wurtzite GaN [P63mc], Fe on Ga's site next to Sn on Ga's site, charge 0, spin 2, about Cs symmetry by DD-PBE0 on HSE06 geometries → total net spin on iron atoms 3.60 electrons, total net spin on gallium atoms 0.08 electrons, total net spin on nitrogen atoms 0.33 electrons, total net spin on tin atoms 0.00 electrons